Relaxed structures from a DFT study of Mn on Al's site at the Al core of the 90° Shockley partial in AlAs (F-43m)

They can include metastable forms and reference structures, such as a clean host or a free molecule. Learned potentials proposed many of the starting structures, and made any amorphous part.

The defect in the dipole's cell (Al287As288Mn, charge +1, net moment 5 μB), relaxed in r2SCAN:
576
Lattice="19.6482 -19.728 0.0167 22.0094 19.728 -0.0284 0 0 16.0645" pbc="T T T"
As 10.99 -10.272 0.02
As 17.98 -10.269 0.007
Al 20.304 -9.451 0.004
As 20.339 -6.987 0.011
As 27.227 -6.997 0.007
Al 22.659 -6.161 0.007
Al 29.536 -6.212 0.027
Al 8.613 -6.146 0.015
As 8.527 -3.689 0.013
As 22.787 -3.696 0.007
As 29.602 -3.744 0.022
Al 18.202 -2.867 0.004
Al 25.11 -2.863 -0.003
Al 7.916 0.428 0.028
As 35.482 2.833 0.004
As 21.189 2.875 -0.001
As 14.418 3.032 0.012
Al 23.521 3.714 -0.004
Al 9.873 3.808 0
Al 16.704 3.773 0.017
As 30.653 6.113 0.038
As 16.762 6.211 0.018
As 23.634 6.172 0.001
Al 12.165 7.007 0.002
Al 19.06 7.012 0.008
Al 25.965 6.987 0.005
Al 32.991 6.967 0.001
As 12.157 9.44 0
As 19.073 9.462 0.01
As 26 9.451 0
Al 14.462 10.228 0.036
Al 21.374 10.29 -0.001
Al 28.327 10.273 0.01
As 28.3 12.74 -0.008
As 21.331 12.75 -0.008
Al 16.724 13.488 -0.001
Al 23.639 13.575 -0.014
Al 30.636 3.632 0.099
As 14.432 12.672 0.079
Al 31.92 -3.017 0.232
Al 13.979 0.639 0.292
As 32.477 -0.609 0.744
Al 11.69 0.636 1.478
As 34.781 -0.614 1.744
As 12.273 -3.599 1.888
As 28.843 -0.472 1.946
Al 24.358 0.429 1.938
Al 39.345 0.435 1.945
As 22.025 19.312 1.937
As 16.992 -16.841 2
Al 19.308 -16.016 1.999
As 19.182 -13.558 2.006
As 26.067 -13.518 1.987
Al 14.483 -12.761 2.015
Al 21.494 -12.739 2.002
As 14.477 -10.278 2.012
As 21.454 -10.279 2.009
As 28.336 -10.262 2.005
Al 23.76 -9.451 2.008
Al 30.651 -9.513 2.019
Al 9.829 -9.412 2.033
Al 16.814 -9.446 2.016
As 30.642 -7.081 2.021
As 16.852 -6.973 2.022
As 23.787 -6.992 2.013
As 9.844 -6.92 2.021
Al 19.191 -6.159 2.018
Al 26.094 -6.181 2.011
Al 12.195 -6.084 1.965
As 5.036 -3.674 2.018
As 19.321 -3.693 2.024
As 26.191 -3.719 2.007
Al 35.15 -3.046 2.017
Al 21.663 -2.86 2.01
Al 28.498 -2.931 2.021
Al 7.36 -2.803 2.048
Al 14.709 -2.822 2
As 22.002 -0.408 1.989
Al 4.65 0.421 2.026
Al 17.547 0.414 2.045
As 4.232 2.867 1.987
As 17.775 2.873 2.02
As 24.69 2.877 1.995
As 10.983 2.955 1.966
Al 34.204 3.585 2.016
Al 20.077 3.709 2.017
Al 27.058 3.68 2.004
Al 6.485 3.766 1.961
Al 13.249 3.82 1.998
As 27.141 6.149 2.009
As 34.153 6.081 1.999
As 13.304 6.249 2.021
As 20.183 6.167 2.015
Al 8.709 7.031 1.974
Al 15.614 7.001 2.026
Al 22.491 7.002 2.012
Al 29.487 6.958 2.049
As 15.618 9.442 2.038
As 29.515 9.443 2.019
As 22.524 9.464 2.009
Al 17.914 10.261 2.019
Al 24.841 10.29 2.007
As 17.872 12.714 2.017
As 24.813 12.755 1.998
Al 20.163 13.554 2.001
Al 27.134 13.589 2.002
As 20.045 16.013 1.982
Al 22.334 16.854 1.973
Al 32.934 -6.302 2.128
As 7.027 -0.35 2.149
As 15.274 -0.424 2.082
As 31.768 2.782 2.154
As 32.89 -3.866 2.269
Al 31.076 0.413 2.478
As 11.826 -0.407 3.733
Al 11.194 -2.777 3.943
As 38.13 -0.419 3.898
Al 27.691 0.417 3.902
Al 35.748 0.42 3.878
As 20.446 -16.852 4.011
Al 22.745 -16.023 4.013
As 15.684 -13.563 4.018
As 22.632 -13.567 4.014
Al 18.013 -12.739 4.015
Al 24.926 -12.738 4.012
As 10.995 -10.284 4.032
As 17.981 -10.274 4.02
As 24.884 -10.287 4.017
Al 20.305 -9.455 4.019
Al 27.183 -9.484 4.015
Al 13.319 -9.41 4.017
As 20.339 -6.992 4.023
As 27.182 -7.046 4.021
As 13.34 -6.92 4.005
Al 29.497 -6.334 4.029
Al 22.657 -6.164 4.02
Al 15.697 -6.126 4.034
Al 8.684 -6.022 4.028
As 29.488 -3.915 4.012
As 36.286 -3.768 4.046
As 22.778 -3.702 4.019
As 8.715 -3.503 4.026
Al 3.792 -2.877 4.013
Al 18.184 -2.852 4.035
Al 25.097 -2.877 4.012
As 3.437 -0.426 3.977
As 25.385 -0.42 3.984
Al 1.122 0.422 3.973
Al 20.911 0.423 4.038
As 28.21 2.839 4.035
As 14.335 2.868 3.98
As 21.21 2.875 4.021
As 35.462 2.861 4.003
As 7.567 3.023 3.987
Al 16.632 3.694 4.019
Al 23.539 3.711 4.009
Al 37.807 3.703 3.977
Al 9.859 3.811 3.976
As 9.859 6.25 3.972
As 16.727 6.151 4.029
As 23.65 6.175 4.014
Al 12.157 7.031 4.021
Al 19.031 6.976 4.021
Al 25.979 7 4.015
Al 32.994 6.954 4.016
As 19.056 9.432 4.021
As 12.151 9.464 4.025
As 26.023 9.472 4.012
Al 21.358 10.27 4.016
Al 28.354 10.314 4.019
As 21.316 12.73 4.008
As 28.361 12.802 4.004
Al 16.724 13.503 4.033
Al 23.622 13.557 4.002
As 23.497 16.014 3.985
Al 18.884 16.854 3.98
As 15.801 -3.656 4.051
As 18.568 -0.409 4.097
Al 14.112 0.397 4.067
Al 30.622 3.625 4.15
As 30.649 6.106 4.081
Al 14.467 10.216 4.053
As 14.449 12.65 4.094
Al 8.055 0.625 4.226
Al 31.699 -3.041 4.272
As 31.183 -0.623 4.805
Al 10.359 0.619 5.376
As 28.87 -0.618 5.782
As 34.813 -0.478 5.92
Al 39.302 0.422 5.924
As 10.986 2.944 5.944
As 22.001 19.314 5.949
As 16.965 -16.851 6.018
Al 19.287 -16.024 6.022
As 19.17 -13.564 6.027
As 26.063 -13.522 6.033
Al 14.518 -12.721 6.03
Al 21.484 -12.745 6.027
As 21.445 -10.285 6.03
As 28.336 -10.262 6.023
As 14.492 -10.249 6.025
Al 23.751 -9.461 6.027
Al 30.646 -9.492 6.048
Al 9.83 -9.416 6.037
Al 16.828 -9.439 6.029
As 16.864 -6.974 6.032
As 23.772 -7.006 6.031
As 9.842 -6.925 6.03
Al 19.201 -6.16 6.034
Al 26.08 -6.212 6.033
Al 12.185 -6.071 6.028
As 26.152 -3.76 6.029
As 5.003 -3.71 6.013
As 19.33 -3.699 6.037
As 12.245 -3.581 6.036
Al 28.462 -3.038 6.009
Al 21.67 -2.865 6.032
Al 35.128 -2.943 6.036
Al 7.313 -2.82 6.004
As 6.735 -0.422 6.005
As 22.013 -0.416 6.048
Al 4.466 0.411 6.022
Al 24.338 0.44 6.015
As 4.217 2.872 6.008
As 17.746 2.866 6.032
As 24.674 2.886 6.027
Al 13.27 3.738 5.988
Al 20.062 3.696 6.024
Al 27.029 3.703 6.022
Al 34.282 3.696 6.047
Al 6.483 3.759 6.019
As 13.294 6.187 6.009
As 20.173 6.157 6.027
As 27.131 6.165 6.03
As 34.202 6.159 6.022
Al 8.708 7.025 5.985
Al 15.597 6.979 6.035
Al 22.486 6.989 6.021
As 22.518 9.45 6.022
As 29.51 9.456 6.033
Al 17.91 10.24 6.03
Al 24.835 10.273 6.019
As 17.876 12.69 6.029
As 24.798 12.734 6.008
Al 20.158 13.553 6.014
Al 27.117 13.563 6.005
As 20.035 16.015 5.993
Al 22.324 16.855 5.989
As 30.64 -7.056 6.057
Al 32.943 -6.294 6.113
Al 14.655 -2.798 6.076
Al 17.372 0.421 6.093
Al 29.475 6.979 6.064
As 15.61 9.424 6.057
As 32.909 -3.854 6.198
As 14.986 -0.351 6.218
As 31.948 2.835 6.172
Al 32.598 0.457 6.486
As 10.185 -0.412 7.659
Al 10.824 -2.787 7.936
Al 27.935 0.421 7.918
Al 35.968 0.398 7.883
Al 9.863 3.792 7.928
As 20.445 -16.854 8.031
Al 22.748 -16.026 8.037
As 15.685 -13.557 8.04
As 22.639 -13.565 8.035
Al 18.013 -12.734 8.039
Al 24.93 -12.71 8.036
As 17.98 -10.27 8.041
As 24.901 -10.258 8.037
Al 20.304 -9.452 8.04
Al 27.208 -9.454 8.034
Al 13.322 -9.422 8.038
As 20.339 -6.988 8.045
As 27.228 -7 8.041
As 13.356 -6.941 8.026
Al 22.659 -6.162 8.042
Al 8.608 -6.144 8.035
Al 15.71 -6.146 8.044
As 36.279 -3.794 8.024
As 8.516 -3.69 8.018
As 22.788 -3.697 8.041
Al 3.803 -2.873 8.026
Al 25.11 -2.864 8.032
As 25.549 -0.417 7.961
As 38.273 -0.432 7.969
Al 1.095 0.415 8.021
Al 7.883 0.383 7.976
Al 20.866 0.422 8.039
As 35.48 2.832 8.038
As 7.629 2.864 7.984
As 21.185 2.872 8.04
As 28.242 2.859 8.007
As 14.4 3.012 8.025
Al 23.518 3.711 8.033
Al 37.807 3.708 8.013
Al 16.687 3.759 8.039
As 9.851 6.228 7.983
As 16.753 6.199 8.044
As 23.632 6.169 8.035
Al 12.158 6.998 8.009
Al 19.051 7.002 8.036
Al 25.963 6.984 8.038
Al 32.992 6.967 8.033
As 12.155 9.434 8.024
As 25.997 9.446 8.032
As 19.066 9.453 8.041
Al 21.366 10.281 8.029
Al 28.325 10.269 8.041
As 21.32 12.74 8.023
As 28.296 12.733 8.02
Al 16.722 13.486 8.031
Al 23.627 13.562 8.016
As 23.504 16.02 7.998
Al 18.886 16.831 8.007
As 10.991 -10.272 8.051
Al 29.536 -6.212 8.059
As 15.831 -3.684 8.051
As 29.603 -3.745 8.054
Al 18.196 -2.87 8.051
As 3.424 -0.426 8.059
As 18.529 -0.423 8.072
Al 30.637 3.632 8.131
As 30.653 6.113 8.07
Al 14.458 10.224 8.063
As 14.43 12.669 8.109
Al 31.921 -3.017 8.264
Al 13.949 0.62 8.297
As 32.48 -0.609 8.775
Al 11.581 0.69 9.319
As 34.782 -0.616 9.779
As 12.217 -3.536 9.93
As 10.979 2.999 9.931
As 16.988 -16.843 10.039
Al 19.304 -16.017 10.042
As 19.181 -13.559 10.044
As 26.079 -13.55 10.025
Al 14.482 -12.762 10.049
Al 21.493 -12.74 10.043
As 14.476 -10.278 10.047
As 21.455 -10.28 10.044
As 28.34 -10.277 10.038
Al 23.761 -9.452 10.046
Al 30.652 -9.518 10.046
As 23.789 -6.994 10.047
As 9.837 -6.919 10.044
Al 26.096 -6.184 10.045
Al 12.175 -6.045 10.002
As 5.007 -3.702 10.04
As 26.194 -3.721 10.039
Al 21.665 -2.863 10.046
Al 7.321 -2.83 10.031
Al 14.668 -2.83 10.042
As 28.847 -0.473 9.977
As 22.005 -0.412 10.032
Al 4.628 0.411 10.035
Al 24.361 0.428 9.975
Al 39.335 0.433 9.996
As 4.261 2.864 10.017
As 24.69 2.876 10.03
Al 34.203 3.585 10.05
Al 6.541 3.724 10.002
Al 27.058 3.679 10.037
Al 13.244 3.843 9.992
As 27.14 6.147 10.042
As 34.152 6.081 10.032
As 20.17 6.159 10.047
As 13.302 6.265 10.038
Al 8.716 7.011 9.999
Al 15.614 7.004 10.049
Al 22.482 6.994 10.044
As 22.515 9.455 10.04
Al 17.913 10.26 10.05
Al 24.833 10.278 10.038
As 17.87 12.712 10.05
As 24.799 12.74 10.028
Al 20.16 13.551 10.034
Al 27.119 13.568 10.028
As 20.041 16.009 10.017
Al 22.33 16.85 10.009
As 22.009 19.306 10.009
Al 9.829 -9.412 10.061
Al 16.814 -9.449 10.051
As 30.642 -7.085 10.052
As 16.853 -6.978 10.06
Al 19.193 -6.163 10.054
As 19.323 -3.699 10.063
Al 35.151 -3.047 10.05
Al 28.5 -2.932 10.053
As 6.973 -0.403 10.066
Al 17.464 0.413 10.109
As 17.745 2.866 10.055
Al 20.057 3.701 10.051
Al 29.486 6.957 10.081
As 15.617 9.444 10.068
As 29.514 9.441 10.051
Al 32.933 -6.304 10.159
As 15.145 -0.416 10.166
As 31.768 2.782 10.187
As 32.89 -3.868 10.301
Al 31.079 0.413 10.509
As 11.348 -0.308 11.755
As 38.124 -0.421 11.944
Al 27.697 0.416 11.933
Al 35.744 0.419 11.915
As 20.467 -16.853 12.045
Al 22.772 -16.031 12.041
As 22.642 -13.574 12.047
Al 18.011 -12.741 12.049
Al 24.939 -12.749 12.04
As 24.89 -10.296 12.049
Al 27.189 -9.493 12.046
Al 13.314 -9.404 12.045
As 13.332 -6.909 12.028
As 29.489 -3.918 12.044
As 8.649 -3.551 12.039
Al 3.803 -2.878 12.045
Al 25.101 -2.879 12.044
Al 11.071 -2.786 11.988
As 3.489 -0.424 12.033
As 25.394 -0.422 12.014
Al 1.157 0.422 12.023
Mn 8.3 0.483 11.991
As 7.649 2.915 12.008
As 14.283 2.903 12.01
As 35.46 2.86 12.037
Al 23.532 3.708 12.041
Al 37.805 3.701 12.012
Al 9.873 3.804 11.957
As 9.877 6.24 12.008
As 23.644 6.171 12.046
Al 12.167 7.039 12.045
Al 25.974 6.994 12.047
Al 32.992 6.956 12.048
As 26.016 9.465 12.044
Al 21.356 10.269 12.049
As 21.317 12.73 12.041
As 28.344 12.785 12.033
Al 23.624 13.557 12.035
As 23.505 16.017 12.019
Al 18.885 16.853 12.015
As 15.683 -13.565 12.051
As 10.991 -10.281 12.064
As 17.982 -10.278 12.053
Al 20.305 -9.458 12.052
As 27.184 -7.053 12.053
As 20.343 -6.996 12.055
Al 29.499 -6.338 12.06
Al 22.659 -6.165 12.052
Al 8.664 -6.055 12.053
Al 15.694 -6.127 12.066
As 36.287 -3.768 12.08
As 15.79 -3.657 12.081
As 22.783 -3.705 12.05
Al 18.176 -2.858 12.067
As 18.539 -0.412 12.127
Al 20.894 0.421 12.067
Al 13.911 0.462 12.091
As 28.212 2.839 12.067
As 21.199 2.872 12.051
Al 16.612 3.694 12.051
As 30.648 6.107 12.113
As 16.715 6.151 12.06
Al 19.024 6.974 12.053
As 19.054 9.431 12.054
As 12.154 9.469 12.055
Al 14.47 10.218 12.083
Al 28.346 10.302 12.051
As 14.45 12.652 12.126
Al 16.725 13.503 12.066
Al 30.623 3.626 12.182
Al 31.7 -3.043 12.304
As 31.184 -0.624 12.837
As 28.872 -0.619 13.814
Al 10.864 0.668 13.916
As 16.973 -16.85 14.048
Al 19.298 -16.026 14.049
As 14.492 -10.251 14.049
As 5.024 -3.694 14.049
As 12.222 -3.573 14.043
Al 28.463 -3.039 14.041
As 34.807 -0.48 13.954
As 7.01 -0.385 14.002
Al 4.656 0.417 14.01
Al 24.343 0.44 14.04
Al 39.316 0.424 13.959
As 4.271 2.868 14.028
As 10.991 3.05 14.019
Al 6.547 3.732 14.016
Al 8.72 7.016 14.02
As 24.806 12.743 14.042
Al 20.164 13.558 14.047
Al 27.127 13.572 14.039
As 20.046 16.021 14.026
Al 22.337 16.859 14.024
As 22.024 19.317 13.988
As 19.174 -13.566 14.058
As 26.084 -13.544 14.054
Al 14.517 -12.723 14.059
Al 21.489 -12.748 14.054
As 21.447 -10.287 14.061
As 28.342 -10.27 14.056
Al 23.753 -9.462 14.054
Al 30.65 -9.494 14.083
Al 9.828 -9.418 14.072
Al 16.827 -9.442 14.059
As 30.641 -7.058 14.09
As 16.867 -6.978 14.058
As 23.774 -7.007 14.062
As 9.834 -6.925 14.063
Al 32.943 -6.295 14.146
Al 19.203 -6.163 14.062
Al 26.082 -6.213 14.062
Al 12.177 -6.074 14.052
As 26.154 -3.761 14.061
As 19.334 -3.704 14.061
Al 21.673 -2.867 14.06
Al 35.127 -2.943 14.069
Al 7.341 -2.823 14.055
Al 14.636 -2.796 14.097
As 22.021 -0.419 14.063
Al 17.322 0.429 14.102
As 17.729 2.869 14.06
As 24.675 2.886 14.055
Al 20.054 3.696 14.053
Al 27.029 3.702 14.052
Al 34.28 3.697 14.08
Al 13.314 3.792 14.055
As 13.299 6.225 14.051
As 20.17 6.158 14.059
As 27.13 6.165 14.061
As 34.2 6.16 14.054
Al 15.61 6.993 14.074
Al 22.484 6.991 14.053
Al 29.474 6.978 14.097
As 15.615 9.435 14.091
As 22.519 9.454 14.054
As 29.508 9.456 14.066
Al 17.916 10.247 14.064
Al 24.838 10.278 14.051
As 17.881 12.696 14.062
As 32.908 -3.855 14.231
As 14.888 -0.331 14.205
As 31.946 2.835 14.205
Al 32.595 0.457 14.519
As 10.218 -0.462 15.931
Al 27.934 0.421 15.95
Al 35.967 0.399 15.912
Al 22.765 -16.03 16.048
Al 24.934 -12.709 16.048
As 13.362 -6.953 16.04
Al 10.861 -2.865 16.005
As 3.539 -0.401 16.046
As 25.549 -0.417 15.99
As 38.271 -0.432 15.993
Al 1.167 0.42 16.03
Al 20.876 0.425 16.045
As 7.637 2.891 16.044
As 28.242 2.859 16.038
Al 37.809 3.709 16.041
As 9.857 6.24 16.034
As 23.528 16.037 16.034
Al 18.889 16.832 16.038
As 20.463 -16.855 16.053
As 15.685 -13.556 16.069
As 22.646 -13.568 16.059
Al 18.013 -12.734 16.068
As 24.902 -10.258 16.061
Al 27.208 -9.451 16.062
Al 13.324 -9.431 16.062
Al 15.712 -6.146 16.065
As 36.28 -3.792 16.056
As 15.837 -3.683 16.059
Al 3.833 -2.859 16.062
As 18.545 -0.421 16.051
